First-principles data

At the DFT (LDA) level, Al4Ti2Y (I4/mmm) shows a density of states within about 0.2 eV of the Fermi level of 1.042 states/eV per atom.